Nb interstitial inside the layer of free-standing monolayer 2H-MoS2 by HSE06 (remark: the same atoms are lower as another defect; not checked against measurements) → E_form (neutral, bcc Nb reference) 4.26 eV
amorphous Ga-Zn-O with Ga:Zn = 1:2, O atom (bonded to 1 Ga and 2 Zn; 3.30 Å from the defect) at an O vacancy (charge +2; the missing O was bonded to 4 Zn; nearest metals Zn at 2.2 Å, Zn at 2.6 Å, Zn at 2.8 Å, Ga at 3.1 Å and Zn at 3.3 Å) by r2SCAN (remark: such values missed their lab check; a learned potential made the glass; includes a lasting rearrangement of the glass) → C_Q(¹⁷O) 4.33 MHz, quadrupolar asymmetry parameter η_Q 0.34
AlN, C–Be complex (C_N–Be_Al), lowest-energy configuration for each charge state by DD-r2SCAN (remark: the pair may not be bound; not checked against measurements) → lowest principal value of the elastic dipole tensor for q = -2, E_F = E_VBM (positive = expansive) -11.9 eV, middle principal elastic dipole moment at charge -2, Fermi level at VBM (sign convention: positive expands the crystal) 9.9 eV, highest elastic dipole principal value for the defect with charge -2, Fermi level at the top of the valence band (expansion positive) 10.1 eV
near-interface O vacancy in Al2O3/Al0.25Ga0.75N(0001), 0.8 Å into amorphous Al2O3 from interface 1, Ga face (0001) of Al0.25Ga0.75N against Al2O3, site bonded to 2 Al + 1 Ga by HISS (remark: one site in one model; a metastable level in HSE06; a lower structure may be missing; the same calculation in HSE06 missed its lab check) → defect transition level (+2/+1) above E_V of Al0.25Ga0.75N 2.77 eV
CO* → C* + O* on mixed Al/Co-terminated CoAl(110) with 6.6 CO/nm² preadsorbed, lateral cell area: 0.91 nm² by harmonic transition-state theory on rev-vdW-DF2 (remark: this method missed its lab check on clean surfaces' barriers; the layer rearranges into a higher form than its reference, and a lower one may exist) → log10 k_fwd (s⁻¹) at 200 °C -6.0, log10 k_fwd (s⁻¹) at 300 °C -2.9, log10 k_fwd (s⁻¹) at 400 °C -0.7, log10 of the reverse reaction rate per site in s⁻¹ at unit coverages and 300 °C -2.9
Ta on the Si site at the (131) twin boundary in C54 TiSi2, substituting on the most open Si site, one solute atom per 0.73 nm², with a the shortest axis and c the longest by r2SCAN (remark: not checked against measurements) → impurity segregation energy with respect to a substitutional lattice site in bulk TiSi2 (negative if bound) -0.46 eV
a free-standing (001) film of 6 cation layers cut from polar orthorhombic (Pca21) ZrO2, polar axis c, with 2 NH3 taken up on each face per 27 Å² cell, faces named by its polarization as cut by PBEsol on r2SCAN+rVV10 geometries (remark: not checked against measurements; the film left that phase as it relaxed, and what it became depends on the search; sensitive to the arrangement of H) → E_vac(P+ face) − E_vac(P− face) 0.00 eV
diffusion of P along the Σ3 (112) symmetric tilt grain boundary with a [1-10] tilt axis in bcc Mo by r2SCAN (remark: this method missed its lab check) → E_m(P_Mo–V_Mo) along [1-10] 1.62 eV, E_m(P_Mo–V_Mo) along [11-1] 1.54 eV, P interstitial/interstitialcy migration energy, [1-10] direction 1.29 eV, P interstitial/interstitialcy migration energy, [11-1] direction 1.56 eV
amorphous mixed oxide of indium, gallium and zinc in the atomic proportions 2:3:1, In atom (bonded to 5 O; 3.74 Å from the defect) at an O vacancy (charge +2; the missing O was bonded to 2 In, 1 Ga and 1 Zn; nearest metals In at 2.3 Å, In at 2.6 Å, Zn at 2.7 Å, Ga at 2.7 Å and In at 3.4 Å) by HSE06 on r2SCAN geometries (remark: such values missed their lab check, which had only other elements; a learned potential made the glass) → ¹¹⁵In quadrupolar coupling constant C_Q 224 MHz
h-BN (P63/mmc), Si on B's site next to interstitial H, at the measured lattice, charge +1, spin 1/2, about Cs symmetry, nucleus: N with 2 B at 1.43 to 1.44 Å and 1 Si at 1.69 Å, 1.69 Å from the atom with the most spin, mean of 2 alike by r2SCAN on HSE06 geometries (remark: this charge is never the stable one) → ¹⁴N NQCC -1.37 MHz, ∫(ρ↑ − ρ↓) dV over the atom's Voronoi cell 0.053 electrons
CCHCHCC(ads) on RuAl(110) with Al/Ru termination by rev-vdW-DF2 → net Bader charge of the adsorbate -2.07 e, adsorption-induced work function change at a coverage of one adsorbate per 1.01 nm² -0.23 eV, highest harmonic wavenumber of the adsorbate 3055 cm^-1
Si(111) surface whose outermost atoms are each bonded to one terminal H, ordered monolayer of the alkene C13H27N (Si-H* + R-CH=CH2 → Si-CH2CH2R*, R = 11-aminoundecyl), 2-molecule cell, 5.21 molecules/nm² by BEEF-vdW on rev-vdW-DF2 geometries (remark: this kind of calculation missed its lab check; such changes were mostly too negative) → work function change upon coating (vacuum level shift, no band bending) -1.67 eV